Calculations on Cu1 O1 Tl1 in Cmcm, #63 with r2SCAN+U yield a mass density of 6.66 g cm⁻³ and a signed distance to the hull of all other phases (positive above) of 61 meV per atom.
Calculations on F3 Pb1 Tl1 in Pm-3m, #221 with r2SCAN+rVV10 yield a mass density of 7.28 g cm⁻³, a signed distance to the hull of all other phases (positive above) of 151 meV per atom and an E_coh of 3.78 eV per atom.
With vdW-DF-cx, we obtain for ordered ReSe0.5S1.5 in P-1, #2 a mass density of 8.09 g cm⁻³ and a signed distance to the hull of all other phases (positive above) of 14 meV per atom.
Calculations on As3 Ca1 Co1 Fe1 Ti1 W1 in P3m1, #156 with r2SCAN yield a mass density of 7.38 g cm⁻³ and an E_coh of 4.73 eV per atom.
With r2SCAN, we obtain for Be1 K2 Si4 in F-43m, #216 a mass density of 2.09 g cm⁻³, a signed distance to the hull of all other phases (positive above) of 81 meV per atom and an E_coh of 3.45 eV per atom.
Calculations on Ca11 N10 Si2 in Cm, #8 (NM calculation) with r2SCAN yield a mass density of 2.61 g cm⁻³ and an E_coh of 4.57 eV per atom.
With r2SCAN+rVV10, we obtain for Bi8 Cu2 Li1 Sb1 in P3m1, #156 a mass density of 9.03 g cm⁻³, a signed distance to the hull of all other phases (positive above) of 84 meV per atom, an E_coh of 2.76 eV per atom and an electronic density of states at the Fermi level N(E_F) of 0.115 per eV per atom.
Calculations on Mn1 Ni3 O4 in Pm-3m, #221 with r2SCAN+U yield a mass density of 6.37 g cm⁻³ and a signed distance to the hull of all other phases (positive above) of 41 meV per atom.
With r2SCAN+rVV10, we obtain for BN in P63/mmc a mass density of 2.17 g cm⁻³, a signed distance to the hull of all other phases (positive above) of 14 meV per atom and an E_coh of 6.94 eV per atom. As measured, it has a density of 2.25 g/cm³ (hexagonal, theoretical) and a cohesive energy of 6.6 eV per atom (hexagonal).
Calculations on Ti4Si2N7 in P-3m1 with PBEsol yield a mass density of 4.48 g cm⁻³, a signed distance to the hull of all other phases (positive above) of 52 meV per atom and an electronic density of states at the Fermi level N(E_F) of 0.25 per eV per atom.
Calculations on O5 V2 in P4/n, #85 with r2SCAN+U+rVV10 yield a mass density of 3.58 g cm⁻³ and a signed distance to the hull of all other phases (positive above) of -57 meV per atom. In experiments on O5 V2 (shcherbinaite, Pmmn), the density is 3.36 g/cm³ (synthetic).
Calculations on CoNi2Pt in P4/mmm with r2SCAN yield a mass density of 12.84 g cm⁻³, a signed distance to the hull of all other phases (positive above) of 14 meV per atom, an E_coh of 5.02 eV per atom and an electronic density of states at the Fermi level N(E_F) of 0.90 per eV per atom.
With r2SCAN, we obtain for Bi1 Lu2 Sc2 Si1 Te2 in C2/m, #12 a mass density of 7.45 g cm⁻³, a signed distance to the hull of all other phases (positive above) of 15 meV per atom, an E_coh of 4.66 eV per atom and an electronic density of states at the Fermi level N(E_F) of 0.31 per eV per atom.
With r2SCAN+rVV10, we obtain for Cs1 P2 Sc1 Se6 in P2_12_12_1, #19 a mass density of 4.34 g cm⁻³ and an E_coh of 3.69 eV per atom.
With r2SCAN, we obtain for S2 Se1 Y2 in P-3m1, #164 a mass density of 4.33 g cm⁻³, a signed distance to the hull of all other phases (positive above) of 74 meV per atom and an E_coh of 5.60 eV per atom.
Calculations on Fe2O2(SO4) in I4/mcm with r2SCAN+U yield a mass density of 3.25 g cm⁻³ and a signed distance to the hull of all other phases (positive above) of 126 meV per atom.
Calculations on Zn2ZrTiN4 in P3m1 with PBEsol yield a mass density of 6.00 g cm⁻³ and a signed distance to the hull of all other phases (positive above) of 58 meV per atom.
With r2SCAN+rVV10, we obtain for Cd1 Te4 in P3_121, #152 a mass density of 6.41 g cm⁻³ and an E_coh of 2.42 eV per atom.
With r2SCAN, we obtain for Be1 Ca2 Pd6 in Fm-3m, #225 a mass density of 8.18 g cm⁻³, a signed distance to the hull of all other phases (positive above) of -12 meV per atom, an E_coh of 4.27 eV per atom and an electronic density of states at the Fermi level N(E_F) of 0.26 per eV per atom.
Calculations on As2 Nb1 Se2 in R-3m, #166 with rev-vdW-DF2 yield a mass density of 5.95 g cm⁻³, a signed distance to the hull of all other phases (positive above) of 30 meV per atom and an electronic density of states at the Fermi level N(E_F) of 0.50 per eV per atom.
With PBEsol, we obtain for N1 Sc3 Sn1 in Pm-3m, #221 a mass density of 5.20 g cm⁻³, a signed distance to the hull of all other phases (positive above) of -44 meV per atom and an electronic density of states at the Fermi level N(E_F) of 0.57 per eV per atom.
Calculations on Bi2 Cs1 In1 Sb2 in Pnma, #62 with r2SCAN yield a mass density of 6.23 g cm⁻³, a signed distance to the hull of all other phases (positive above) of -3 meV per atom and an E_coh of 2.44 eV per atom.
Calculations on Hf2 N2 Ta1 in R3m, #160 with PBEsol yield a mass density of 14.46 g cm⁻³, a signed distance to the hull of all other phases (positive above) of 69 meV per atom and an electronic density of states at the Fermi level N(E_F) of 0.35 per eV per atom.
With r2SCAN, we obtain for As12 Ca1 Ga4 K3 Mn12 Na3 Te4 in P-3m1, #164 a mass density of 4.40 g cm⁻³ and an E_coh of 3.21 eV per atom.
With r2SCAN, we obtain for Ga3 Pt2 in P-3m1, #164 a mass density of 12.15 g cm⁻³, a signed distance to the hull of all other phases (positive above) of 19 meV per atom, an E_coh of 4.61 eV per atom and an electronic density of states at the Fermi level N(E_F) of 0.24 per eV per atom.
Calculations on Al2 Ba1 Ge2 Sr2 in Immm, #71 with r2SCAN yield a mass density of 4.10 g cm⁻³, a signed distance to the hull of all other phases (positive above) of 3 meV per atom, an E_coh of 3.53 eV per atom and an electronic density of states at the Fermi level N(E_F) of 0.29 per eV per atom.
Calculations on Ti2O3 in Cc with r2SCAN+U yield a mass density of 4.40 g cm⁻³ and a signed distance to the hull of all other phases (positive above) of 10 meV per atom. Experiment gives Ti2O3 (R-3c) a density of 4.53 g/cm³ (298 K).
With r2SCAN, we obtain for cubic perovskite BaZrO3 a mass density of 6.18 g cm⁻³, a signed distance to the hull of all other phases (positive above) of -52 meV per atom and an E_coh of 6.85 eV per atom. When it is measured, the density is 6.232 g/cm³ (perovskite type, X-ray cell volume).
With r2SCAN+rVV10, we obtain for Rb2Sn2O3 in R-3m a mass density of 4.79 g cm⁻³, a signed distance to the hull of all other phases (positive above) of -53 meV per atom and an E_coh of 4.07 eV per atom.
Calculations on Mn1 S1 in P6_3/mmc, #194 with r2SCAN yield a mass density of 4.24 g cm⁻³, a signed distance to the hull of all other phases (positive above) of 30 meV per atom and an E_coh of 4.18 eV per atom. Experiment gives Mn1 S1 (Fm-3m) a density of 4 g/cm³ and a cohesive energy of 773.7 kJ/mol (enthalpy of atomisation at 298 K).
With r2SCANh, we obtain for Ag3 Cu1 Mg4 Sb4 in P-43m, #215 a mass density of 6.10 g cm⁻³ and a signed distance to the hull of all other phases (positive above) of 11 meV per atom.
With r2SCAN+rVV10, we obtain for CsFeAlH6 in P-3m1 a mass density of 2.42 g cm⁻³, a signed distance to the hull of all other phases (positive above) of 33 meV per atom and an E_coh of 2.80 eV per atom.